First-principles data

Task: estimate the DFT (PBE) result for KMoS<sub>2</sub> [P-1, No. 2] (+2% [100] uniaxial strain).
Answer: energy relative to the unstrained cell 3.001 meV/atom and uniaxial stress, positive in tension 2.377 GPa

Task: estimate the non-SCC DFTB (tight binding) result for high quartz (SiO<sub>2</sub>) (+1% [11-20] uniaxial strain).
Answer: energy relative to the unstrained cell 0.501 meV/atom and uniaxial stress, positive in tension 1.246 GPa

Q: What does PET-MAD-S 1.6+D3(BJ) (machine-learned potential) give for NaBaZrBiO<sub>6</sub> [F-43m, No. 216] (biaxial ε<sub>∥</sub> = +1.2%, (001) plane)?
A: The energy relative to the unstrained cell is 4.231 meV/atom and the mean in-plane stress, positive in tension is 3.895 GPa.

Task: estimate the GFN1-xTB (tight binding) result for AlB<sub>3</sub>P<sub>4</sub> [P-43m, No. 215] (+0.5% [111] uniaxial strain).
Answer: energy relative to the unstrained cell 0.236 meV/atom and uniaxial stress, positive in tension 1.060 GPa

Task: estimate the MACE-MPA-0 (machine-learned potential) result for a two-dimensional (2D) nanosheet of InGaS<sub>2</sub> (uniaxial strain of +1.5% in the sheet plane, transverse to the shortest primitive vector).
Answer: energy relative to the unstrained cell 1.165 meV/atom and uniaxial stress, positive in tension 0.786 N/m

Q: What does DFT (PBEsol) give for A-type Lu<sub>2</sub>O<sub>3</sub> (biaxial ε<sub>∥</sub> = +1.5%, (0001) plane)?
A: The energy relative to the unstrained cell is 4.949 meV/atom and the mean in-plane stress, positive in tension is 4.350 GPa.

Task: estimate the r2SCAN meta-GGA result for Pb<sub>3</sub>CdSe<sub>4</sub> [C2/m, No. 12] (biaxial ε<sub>∥</sub> = +3%, (100) plane).
Answer: energy relative to the unstrained cell 10.56 meV/atom and mean in-plane stress, positive in tension 2.020 GPa

Task: estimate the r2SCAN meta-GGA result for PbSnTe<sub>2</sub> [Pmma, No. 51] (biaxial ε<sub>∥</sub> = -0.5%, (001) plane).
Answer: energy relative to the unstrained cell 0.340 meV/atom and mean in-plane stress, positive in tension -0.318 GPa

Q: What does r2SCAN+D3(BJ) give for ScAlN2 [P4/mmm] (+1.6% biaxial strain in the (100) plane, other dimensions held)?
A: The energy relative to the unstrained cell is 9.313 meV/atom and the mean in-plane stress, positive in tension is 9.108 GPa.

Task: estimate the DFT (PBE) result for TaNbV<sub>2</sub>O<sub>10</sub> [Amm2, No. 38] (biaxial ε<sub>∥</sub> = +1%, (001) plane).
Answer: energy relative to the unstrained cell 1.346 meV/atom and mean in-plane stress, positive in tension 1.691 GPa

Task: estimate the MACE-MPA-0+D3(BJ) (machine-learned potential) result for Rb<sub>2</sub>GeS<sub>3</sub> [C2/m, No. 12] (biaxially strained by +1% in the (100) plane, cell otherwise fixed).
Answer: energy relative to the unstrained cell 0.794 meV/atom and mean in-plane stress, positive in tension 0.404 GPa

Q: What does Stillinger-Weber (force field) give for a two-dimensional (2D) nanosheet of MoSTe (uniaxial strain of +2% parallel to the shortest primitive vector)?
A: The energy relative to the unstrained cell is 2.987 meV/atom and the uniaxial stress, positive in tension is 1.439 N/m.